With r²SCAN, we obtain for a C–Al defect pair (C(N)–Al(Ga)) in gallium nitride (GaN) a pair binding energy for Al(Ga)⁰ + C(N)⁰ ⇌ (Al(Ga)–C(N))⁰ (> 0 is attractive) of -0.25 eV and a pair binding energy for Al(Ga)⁰ + C(N)⁻¹ ⇌ (Al(Ga)–C(N))⁻¹ (> 0 is attractive) of -0.27 eV. Calculations on Ti₂PS₁₀ (No. 18) with HSE yield a calculated single-layer band gap of 1.75 eV. Calculations on a F–Al defect pair (Fᵢ–Al(Zr)) in monoclinic ZrO₂ with HSE (remark: Al_Zr–F_i can rearrange into a lower defect; F_i can rearrange into a lower defect) yield a pair binding energy for Al(Zr)⁻¹ + Fᵢ⁻¹ ⇌ (Al(Zr)–Fᵢ)⁻² (> 0 is attractive) of 0.14 eV. Calculations on As on Sb's site in Ba2AgSb (Fm-3m) (in the growth that favours it most) with r²SCAN+rVV10 with HSE06 band edges yield an E_form (EF at midgap) of 0.25 eV. With r²SCAN with HSE06 band edges, we obtain for the B vacancy (V(B)) in BaZn(BO₃)F (No. 174) (in the growth that favours it most) (remark: further charges may be stable) a defect formation energy ΔHD,q (q = +3, EF = EV) of 1.09 eV, a defect formation energy ΔHD,q (q = +2, EF = EV) of 0.81 eV, a defect formation energy ΔHD,q (q = +1, EF = EV) of 1.90 eV, a defect formation energy ΔHD,q (q = 0, EF = EV) of 4.65 eV, a defect formation energy ΔHD,q (q = -1, EF = EV) of 7.45 eV and a defect formation energy ΔHD,q (q = -2, EF = EV) of 10.76 eV. With r²SCAN, we obtain for the (11̄2) BaSrLaBiO₆ surface (No. 2) (2 O termination above O, from the bulk band edges) an ionisation energy of 5.9 eV. With r²SCAN, we obtain for Ni-vacancy-assisted migration of Ni-site Sn in nickel silicide (NiSi) (No. 62) (orthorhombic) a migration energy along [0 1 0] of 2.48 eV, a highest transition-state energy among solute hops of 2.24 eV, an upper limit of the migration energy within the (0 0 1) plane of 2.82 eV and an upper bound for the barrier height of long-range 3-D migration of 2.91 eV. With r²SCAN+rVV10, we obtain for the (111) surface of yttrium magnesium selenide (Y₂MgSe₄) (No. 227) (half a plane of Y termination above Mg) a γ_surf of 0.8 J m-2. Calculations on a neutral Nb vacancy in Gd3NbO7 (C2221) (Nb-rich) with r²SCAN yield a defect formation enthalpy ΔHf of 14.6 eV. Calculations on La on Hg's site in Cu2HgGeTe2Se2 (C2) with r²SCAN+rVV10 with HSE06 band edges yield an ε(+1/0) − Ev of 0.42 eV and an Ec − ε(+1/0) of 0.00 eV. Calculations on the (103) Sc₃SiS₂ surface (No. 71) (Sc₃SiS₂ termination above Sc₃SiS₂) with r²SCAN yield a workfunction of 3.4 eV. With r²SCAN+rVV10, we obtain for the neutral Se vacancy (V(Se)) in Cd₄Te₃Se (No. 25) (Se-rich) a defect formation enthalpy ΔHf of 3.0 eV. Calculations on the (101) surface of thallium iron sulfide (Tl₂Fe₃S₄) (No. 72) (S termination above S) with r²SCAN yield a γ_surf of 0.6 J m-2. Calculations on the (010) surface of CaAlB3O7 (Cmme) (ending in BO over 2 O, from the bulk band edges) with HSE yield an ionisation energy of 9.3 eV. Calculations on an Y–N defect pair (Y(Zr)–N(O)) in ZrSiO₄ (No. 141) with r²SCAN yield a pair binding energy for N(O)⁺¹ + Y(Zr)⁻¹ ⇌ (N(O)–Y(Zr))⁰ (> 0 is attractive) of 0.47 eV, a pair binding energy for N(O)⁰ + Y(Zr)⁻¹ ⇌ (N(O)–Y(Zr))⁻¹ (> 0 is attractive) of -0.19 eV and a pair binding energy for N(O)⁻¹ + Y(Zr)⁻¹ ⇌ (N(O)–Y(Zr))⁻² (> 0 is attractive) of -0.66 eV. With HSE, we obtain for the (10-14) surface of MnSn(BO3)2 (R-3) (ending in O over O and MnSnB2O2, from the bulk band edges) an electron affinity of 3.3 eV. With HSE, we obtain for the (010) C₃H₉AsN₆O₄ surface (No. 2) (H termination above N, from the bulk band edges) an ionisation energy of 6.7 eV. Calculations on MnTeS (No. 156) with r²SCAN+rVV10 yield a calculated single-layer band gap of 0.00 eV. Calculations on C at an interstitial site (Cᵢ) in zinc oxide (ZnO) with r²SCAN with HSE06 band edges (remark: further charges may be stable) yield a zero-phonon line for hole capture in charge state +1 of 1.45 eV and a relaxation energy for hole capture in charge state +1 of 0.81 eV. Calculations on the S vacancy (V(S)) in mercury cadmium zinc sulfide (Hg₂CdZnS₄) (No. 121) (in the growth that favours it most) with r²SCAN with HSE06 band edges (remark: further charges may be stable) yield an E_form (EF at midgap) of 0.97 eV. Calculations on a Si–P defect pair (Siᵢ–P(Si)) in Si with HSE (remark: the host may rearrange around P_Si–Si_i(+3); P_Si–Si_i(+1) has rearranged away from the named sites; at or just beyond a band edge in HSE06) yield an ε(+3/+1) − Ev of -0.07 eV and an Ec − ε(+3/+1) of 1.22 eV. Calculations on calcium niobium oxide (Ca₆NbO₈) (No. 225) with r²SCAN yield a ΔHf of -3.1 eV atom⁻¹. Calculations on a La substitutional (La(Ge)) in Ge with r²SCAN with HSE06 band edges (remark: further charges may be stable) yield a number of unpaired spins in charge state +1 of 0.00 and a number of unpaired spins in charge state 0 of 1. With r²SCAN+rVV10 with HSE06 band edges, we obtain for Br on S's site in BaS2 (C2/c) a zero-phonon line for hole capture in charge state 0 of 1.53 eV, a relaxation energy for hole capture in charge state 0 of 1.05 eV, an average phonon energy for hole capture in charge state 0 of 11 meV, a Huang–Rhys factor S (lower bound, hole capture, q = 0) of 91.8 and a classical NMP hole-capture barrier (initial charge state 0) of 0.05 eV. Calculations on a statistically disordered mixed crystal of Ni₀.₅Zn₀.₅CO₃ (No. 167) with r²SCAN+U yield an energy of mixing of 0.7 meV per atom, an enthalpic interaction parameter of 0.014 eV per shared site, a spin magnetisation per atom of 0.00 Bohr magnetons per atom, a crystal density of 4.42 g cm⁻³ and a deviation from Vegard's law, (V − V_Vegard)/V_Vegard of 0.0 %. Calculations on the (112̄0) LiNbO3-type NiTiO₃ surface (O termination above O and O) with r²SCAN+U yield an out-of-plane displacement of outer oxygen atoms (positive away from the slab centre) of -0.08 Å. With r²SCAN with HSE06 band edges, we obtain for interstitial H in Rh2O3 (Pbcn) (in the growth that favours it most) (remark: further charges may be stable) an E_form (EF at midgap) of 1.98 eV. With r²SCAN with HSE06 band edges, we obtain for H at an interstitial site (Hᵢ) in Ag₂InBS₄ (No. 82) an ε(+1/-1) − Ev of 1.36 eV and an Ec − ε(+1/-1) of 0.79 eV. Calculations on the Li vacancy (V(Li)) in Li₄SeO₅ (No. 15) (site 8f at 0.11 0.17 0.44) with r²SCAN with HSE06 band edges (remark: further charges may be stable) yield a 300 K emission peak width (FWHM) for capture of a CBM electron by the 0 charge state of 0.80 eV. With r²SCAN+U, we obtain for the (100) surface of TiGeVO6 (P42nm) (ending in 3 O over TiGeV, from the bulk band edges) an ionisation energy of 7.3 eV. Calculations on the (110) surface of silver indium gallium sulfide (Ag₂InGaS₄) (No. 82) (AgGaS₂ termination above S, from the bulk band edges) with HSE yield an electron affinity of 4.7 eV. With r²SCAN with HSE06 band edges, we obtain for Li on Sr's site in SrZr4(AsO4)6 (R-3) (in the growth that favours it most) an E_form (EF at midgap) of 0.21 eV.